Q: What does DD-PBE0 on HSE06 geometries give for the vacancy-In pair (V_Si–In_Si) in diamond cubic Si [Fd3̄m] (charge 0, spin 1/2, about C2h symmetry, nucleus: Si with 4 Si at 2.36 to 2.38 Å, 3.93 Å from the atom with the most spin, mean of 2 alike) (remark: sensitive to the k-mesh; the isotropic part lacks core polarization)?
A: The ²⁹Si a_iso is -9.72 MHz and the anisotropic ²⁹Si hyperfine constant b (A∥ = a + 2b) is -1.88 MHz.

Q: What does DD-PBE0 on HSE06 geometries give for B on Si's site next to interstitial O in 4H-SiC [P63mc] (4H polytype, charge 0, spin 1/2, on the hexagonal site of Si, about C1 symmetry, nucleus: Si with 4 C at 1.86 to 1.91 Å, 1.86 Å from the atom with the most spin) (remark: the isotropic part lacks core polarization)?
A: The ²⁹Si a_iso is 21.0 MHz and the anisotropic ²⁹Si hyperfine constant b (A∥ = a + 2b) is 0.60 MHz.

Task: estimate the r²SCAN on HSE06 geometries result for Ti in an interstitial position in beta-Si₃N₄ (charge +1, spin 3/2, about S6 symmetry, nucleus: Si with 4 N at 1.73 to 1.74 Å, 5.75 Å from the atom with the most spin, mean of 6 alike) (remark: the isotropic part lacks core polarization).
Answer: ²⁹Si a_iso -0.47 MHz and anisotropic ²⁹Si hyperfine constant b (A∥ = a + 2b) -0.10 MHz

Task: estimate the r²SCAN on HSE06 geometries result for As on Si's site next to C on Si's site in α-quartz SiO2 [P3221] (charge 0, spin 1/2, about C1 symmetry, nucleus: Si with 4 O at 1.61 to 1.62 Å, 3.18 Å from the atom with the most spin) (remark: this charge is never the stable one; the isotropic part lacks core polarization).
Answer: ²⁹Si a_iso -2.58 MHz and anisotropic ²⁹Si hyperfine constant b (A∥ = a + 2b) -1.90 MHz